Calculated properties

Ba2Pt6SnAs (C2/m) was studied in r2SCAN, where its 5p orbital population per Ba atom (occupied states) equals 6.0, its occupied Ba 5p band center relative to the Fermi level equals -13.45 eV, its 5d orbital population per Pt atom (occupied states) equals 9.1, its occupied Pt 5d band center relative to the Fermi level equals -3.13 eV, its 5s orbital population per Sn atom (occupied states) equals 1.4 and its occupied Sn 5s band center relative to the Fermi level equals -8.50 eV.
CaPtAl5 (P4/mmm) was studied in r2SCAN, where its 5d orbital population per Pt atom (occupied states) equals 9.0, its occupied Pt 5d band center relative to the Fermi level equals -5.02 eV, its 3p orbital population per Al atom (occupied states) equals 2.2 and its occupied Al 3p band center relative to the Fermi level equals -3.48 eV.
NpPaTlO6 (No. 74) was studied in r2SCAN, where its 6s orbital population per Tl atom (occupied states) equals 1.9, its band center ε_6s − E_VBM of occupied Tl states equals -3.90 eV, its 6p orbital population per Tl atom (occupied states) equals 0.3, its band center ε_6p − E_VBM of occupied Tl states equals -2.73 eV, its 6d orbital population per Pa atom (occupied states) equals 1.5 and its band center ε_6d − E_VBM of occupied Pa states equals -3.44 eV.
Ga3InAu2Ca2 (No. 8) was studied in r2SCAN, where its 4s orbital population per Ga atom (occupied states) equals 1.3, its occupied Ga 4s band center relative to the Fermi level equals -6.40 eV, its 4p orbital population per Ga atom (occupied states) equals 2.6 and its occupied Ga 4p band center relative to the Fermi level equals -2.96 eV.
Within r2SCAN, W2Sc4Si3C3 (No. 15) is found to have a 2p orbital population per C atom (occupied states) of 3.3 and an occupied C 2p band center relative to the Fermi level of -3.72 eV.
Within r2SCAN+rVV10, InAl2SnSe6 (C2/c) is found to have a 5p orbital population per Sn atom (occupied states) of 1.9, a 4p orbital population per Se atom (occupied states) of 4.6 and an occupied Se 4p band center relative to the Fermi level of -3.22 eV.
Li5Nb6O18 (P1) was studied in r2SCAN, where its 4d orbital population per Nb atom (occupied states) equals 2.5, its band center ε_4d − E_VBM of occupied Nb states equals -3.31 eV, its 2p orbital population per O atom (occupied states) equals 4.9 and its band center ε_2p − E_VBM of occupied O states equals -1.92 eV.
PaTh9O20 (No. 2) was studied in r2SCAN, where its 5f orbital population per Pa atom (occupied states) equals 1.7, its band center ε_5f − E_VBM of occupied Pa states equals -2.44 eV, its 2p orbital population per O atom (occupied states) equals 4.7 and its band center ε_2p − E_VBM of occupied O states equals -5.46 eV.
Within r2SCAN, CuPtHfMg (No. 216) is found to have a 5d orbital population per Hf atom (occupied states) of 3.3, an occupied Hf 5d band center relative to the Fermi level of -2.78 eV, a 5d orbital population per Pt atom (occupied states) of 9.0, an occupied Pt 5d band center relative to the Fermi level of -4.00 eV, a 3d orbital population per Cu atom (occupied states) of 9.7 and an occupied Cu 3d band center relative to the Fermi level of -3.29 eV.
AuAg14Cu (No. 38) was studied in r2SCAN, where its 3d orbital population per Cu atom (occupied states) equals 9.8, its occupied Cu 3d band center relative to the Fermi level equals -2.25 eV, its 4d orbital population per Ag atom (occupied states) equals 9.9, its occupied Ag 4d band center relative to the Fermi level equals -4.75 eV, its 5d orbital population per Au atom (occupied states) equals 9.8 and its occupied Au 5d band center relative to the Fermi level equals -4.36 eV.
Within r2SCAN+rVV10, C14H15N3OS (No. 4) is found to have a 2p orbital population per C atom (occupied states) of 2.8, a band center ε_2p − E_VBM of occupied C states of -5.46 eV, a 1s orbital population per H atom (occupied states) of 0.7, a band center ε_1s − E_VBM of occupied H states of -6.07 eV, a 2p orbital population per O atom (occupied states) of 4.7 and a band center ε_2p − E_VBM of occupied O states of -3.26 eV.
GaTlCl4 (No. 11) was studied in r2SCAN+rVV10, where its 6s orbital population per Tl atom (occupied states) equals 2.0, its band center ε_6s − E_VBM of occupied Tl states equals -2.53 eV, its 6p orbital population per Tl atom (occupied states) equals 0.7, its 4s orbital population per Ga atom (occupied states) equals 0.8, its band center ε_4s − E_VBM of occupied Ga states equals -7.98 eV and its 4p orbital population per Ga atom (occupied states) equals 1.5.
V2AmCaO8 (No. 119) was studied in r2SCAN, where its 2p orbital population per O atom (occupied states) equals 4.8 and its band center ε_2p − E_VBM of occupied O states equals -2.37 eV.
Within r2SCAN, Ac2O2Se (P-3m1) is found to have a 6d orbital population per Ac atom (occupied states) of 1.3, a band center ε_6d − E_VBM of occupied Ac states of -2.17 eV, a 5f orbital population per Ac atom (occupied states) of 0.4, a band center ε_5f − E_VBM of occupied Ac states of -1.63 eV, a 2p orbital population per O atom (occupied states) of 4.7 and a band center ε_2p − E_VBM of occupied O states of -2.07 eV.
Within r2SCAN+rVV10, Sr2MgAsP (Cmc21) is found to have a 4s orbital population per As atom (occupied states) of 1.8, a band center ε_4s − E_VBM of occupied As states of -9.49 eV, a 4p orbital population per As atom (occupied states) of 5.0, a band center ε_4p − E_VBM of occupied As states of -1.34 eV, a 3p orbital population per P atom (occupied states) of 5.0 and a band center ε_3p − E_VBM of occupied P states of -1.55 eV.
Within r2SCAN, Ba3OsO6 (P-1) is found to have a 5p orbital population per Ba atom (occupied states) of 5.8, an occupied Ba 5p band center relative to the Fermi level of -12.19 eV, a 5d orbital population per Os atom (occupied states) of 5.0, an occupied Os 5d band center relative to the Fermi level of -5.17 eV, a 2p orbital population per O atom (occupied states) of 5.1 and an occupied O 2p band center relative to the Fermi level of -3.19 eV.